Calculated properties

crystal & space group & case & theory & remark & result \\
\hline
hexafluorobutadiene adsorbed on Si(111), with one Cl on each top Si atom & - & coverage 0.87 per nm², intact & r2SCAN+rVV10 & - & closest nonbonded contact between adsorbate C and surface Cl 3.34 angstrom \\
wurtzite GaN & P63mc & Mn on Ga's site next to interstitial N, charge 0, spin 5/2, about C1 symmetry, nucleus: Ga with 4 N at 1.92 to 1.96 Å, 3.13 Å from the atom with the most spin & r2SCAN on HSE06 geometries & a state with opposed spins is lower; not HSE06's ground state; the isotropic part lacks core polarization; in a test radical the isotropic part was over 25% off the all-electron value & isotropic hyperfine parameter a(⁶⁹Ga) 13.0 MHz; anisotropic part (A∥ − a$_{iso}$)/2 of the ⁶⁹Ga hyperfine interaction 0.77 MHz \\
Pd_4 cluster on uncovered β-Si$_{3}$N$_{4}$(0001) & - & best structure from the search, no reaction with the substrate & HSE06+D3(BJ)//r2SCAN+rVV10 & the same calculation in r2SCAN+rVV10 missed its lab check; a much lower form may have been missed; the surface is metastable, as it has a lower form & energy released per atom when isolated adatoms aggregate into the cluster (positive if exothermic) 0.07 eV; binding energy per atom relative to free atoms (positive = bound) 3.83 eV; fragmentation energy into adsorbed clusters of 2 and 2 atoms 0.04 eV \\
an extra Ag atom in silicon-rich hydrogenated amorphous silicon nitride (SiN:H) with 13% H & - & charge 0, mean over cells & PBEsol on r2SCAN geometries & not checked against measurements; the glass is a bond-switching model; the guest binds to a flaw of the glass in some cells; a lower path may be missing & energy barrier to migrate 10 Å from the most stable site 1.34 eV \\
2×1-reconstructed (100) face of germanium with one hydrogen atom chemisorbed on every dimer atom & - & band of the skeletal bend at N bonded to two C and Hf (mixed with the skeletal bend at Hf bonded to Ge and three N; torsion of CH3 bonded to N; one mode per cell) at the reacting site after the step Ge-H* + Hf(NMe2)4 → Ge-Hf(NMe2)3* + HNMe2, 1.3 nm² surface cell & DFT-PBEsol & not checked against measurements; the product may have lower forms & IR intensity per cell with the field normal to the surface 1.0 km/mol \\
MoSi2 & I4/mmm & free-standing 2.04 nm diameter [100] nanowire, 78 atoms per repeat, as Mo26Si52 & PBEsol on rescaled r2SCAN geometries & functionals differ widely on its moments; its moments gain little, and may vanish with more k-points & maximum atomic magnetic moment 0.00 Bohr magnetons \\
MgZnO$_{2}$ in space group Pmc2₁ with 3.12% Si substitution on the Zn sublattice, 6.6×10²⁰ cm⁻³ & - & neutral dopants arranged periodically in an ordered alloy, fixed undoped r2SCAN cell, without spin-orbit interaction & TASK on r2SCAN geometries & not checked against measurements & zone-folding-corrected Fermi velocity ratio v$_{F}$(doped)/v$_{F}$(undoped band) 1; fraction of spectral weight remaining in the unfolded band at the Fermi surface (FS) 94 %; proportion of the band's wavefunction weight on Si sites at E = E$_{F}$ 0.4 %; pre-doping band weight on the replaced atom at E$_{F}$ 1.1 % \\
anatase titanium(IV) oxide & I4$_{1}$/amd & magnesium replacing titanium next to a hydrogen interstitial, charge 0, spin 1/2, about Cs symmetry, nucleus: O with 2 Ti at 2.06 Å and 1 Mg at 2.18 Å, with the most spin & hybrid DFT (HSE06) & this charge is never the stable one & ¹⁷O isotropic hyperfine coupling constant -49.0 MHz; electron–nuclear dipolar coupling constant T for ¹⁷O (A∥ = A$_{iso}$ + 2T) -131 MHz; ¹⁷O C$_{Q}$ -14.8 MHz; EFG asymmetry parameter η 0.30; Voronoi atomic spin population ρ 0.895 electrons; s-projected spin magnetization within the atom's PAW sphere 0.013 electrons \\
gas-phase ligand exchange NbH3Cp2 + Al(CH3)3 → NbH3(CH3)Cp + Al(CH3)2Cp & - & - & ωB97X-D3(BJ) & - & r_Nb–C (new bond in product 1) 2.16 angstrom; Nb–C Mayer bond order in the first product (new bond) 0.96; charge on Nb in the first product from Hirshfeld population analysis 0.57 e; length of the newly formed Al–C bond in the second product 2.26 angstrom; Mayer bond order of the new Al-C bond in the second product 1.88; q$_{Hirshfeld}$(Al) in product 2 0.50 e \\
Al (aluminium) & Fm$\bar{3}$m & bound vacancy–phosphorus pair & PBEsol on rescaled r2SCAN geometries & not checked against measurements & log₁₀ c$_{v}$ for 50% P trapping at 100 °C (c$_{v}$ in vacancies per host atom) -34.8; log₁₀ c$_{v}$ for 50% P trapping at 400 °C (c$_{v}$ in vacancies per host atom) -19.7; log₁₀ c$_{v}$ for 50% P trapping at 800 °C (c$_{v}$ in vacancies per host atom) -12.7 \\
Ta$_{2}$C (ditantalum carbide) & P$\bar{3}$m1 & calcium diffusing by the vacancy mechanism, substituting for Ta, as a complex with a vacant Ta site & PBEsol on r2SCAN geometries & not checked against measurements & binding energy of the solute–vacancy pair (positive values mean binding) 1.52 eV \\
SiH2I2 adsorbed on Ru/Si-terminated CsCl-type RuSi(110) precovered with 16.5 Ru per nm² & - & supercell area of 0.97 nm² & optB88-vdW//rev-vdW-DF2 & the same calculation in rev-vdW-DF2 missed its lab check on clean surfaces; the program warned about an electronic state; an adsorbed state may be short-lived; it may split as it lands; it binds differently on the clean surface & adsorption energy relative to that on the clean surface (positive = destabilized) 0.17 eV \\
WSSe (Se-W-S upward) sliding atop WSSe (S-W-Se upward) from AbA BcB to AbA CaC stacking & - & under -2% biaxial strain, stacking listed bottom to top, anions in uppercase & optB86b-vdW & not checked against measurements; sensitive to the choice of valence shells & formation energy of a shear domain wall within the FK model 0.941 eV/nm; Frenkel-Kontorova tensile soliton energy 1.477 eV/nm; width of a tensile domain wall in the Frenkel–Kontorova model 7.60 nm \\
Pt2Al3 & P-3m1 & free-standing 0.58 nm diameter [2-1-10] nanowire, 7 atoms per repeat, as Al4Pt3, 300 K, current along the wire & DFT (r2SCAN) & not checked against measurements; magnetic here, unlike the bulk, perhaps spuriously; functionals differ widely on its moments; another spin state competes & G$_{ball}$ 4.36 G₀; ballistic conductance per unit cross-sectional area 1.27 ×10¹⁵ S/m²; ballistic conductance per unit area relative to bulk 2.63; σ/σ$_{bulk}$ in the constant relaxation time approximation with τ = τ$_{bulk}$ 2.19; percentage of ballistic conductance carried by majority-spin electrons 46 % \\
(101) surface of α-cristobalite SiO$_{2}$ with 4.9 Q³ silanols/nm² & - & band of the antisymmetric C-H stretch of CH3 bonded to Si (6 modes per cell) at the reacting site before the step O-SiMe3* + [AlMe2(OiPr)]2 → O-Al2Me3(OiPr)2* + SiMe4 (earlier: SiMe3(NMe2) binds at O-H and loses NMe2 as HNMe2), 1.6 nm² surface cell & DFT-PBEsol & not checked against measurements; rough, from few k-points & sum of the two in-plane components of the infrared intensity per cell 15 km/mol \\
amorphous 1:2:1 indium-gallium-zinc oxide & - & O atom (bonded to 1 In, 1 Ga and 1 Zn at 1.81 to 2.00 Å), non-defective cell, melt-quench realization 5 & DFT (r2SCAN) & such values missed their lab check; a learned potential made the glass & ¹⁷O quadrupole coupling constant (C_Q) 5.31 MHz; EFG asymmetry parameter η 0.80 \\